Calculated properties

We ran PBEsol on NaAlSi (P4/nmm, No. 129) (under biaxial strain of +1% in the (001) plane) and found that its density of states within about 0.2 eV of the Fermi level is 0.142 states/eV per atom, its energy relative to the unstrained cell is 1.063 meV/atom and its mean in-plane stress, positive in tension is 1.048 GPa.

We ran PBEsol on ScTaNi4Ga2 (P-6m2, No. 187) and found that its density of states within about 0.2 eV of the Fermi level is 0.608 states/eV per atom.

We ran WC on Hg4SrAs2 (R-3m) and found that its density of states within about 0.2 eV of the Fermi level is 0.307 states/eV per atom.

We ran PBEsol on Ti3PtO (Pm-3m, No. 221) and found that its density of states within about 0.2 eV of the Fermi level is 0.977 states/eV per atom, its spin polarisation near the Fermi level is 12.00 % and its largest spin moment on one atom is 0.152 μB.

When Rh3Ir5 (I-4m2, No. 119) (keeping the Rh3Pt5 lattice) is calculated with BEEF-vdW, the density of states within about 0.2 eV of the Fermi level is 1.274 states/eV per atom.

When Ti3Co2PdSi3 (Amm2, No. 38) is calculated with MS2, the density of states within about 0.2 eV of the Fermi level is 0.706 states/eV per atom.

We ran PBEsol on Nb7Mo (P4/mmm, No. 123) (+1.5% biaxial strain parallel to (110), zero out-of-plane strain) and found that its density of states within about 0.2 eV of the Fermi level is 1.312 states/eV per atom and its mean in-plane stress, positive in tension is 5.744 GPa.

When Ir3Si4 (R-3m, No. 166) is calculated with optPBE-vdW, the density of states within about 0.2 eV of the Fermi level is 0.295 states/eV per atom.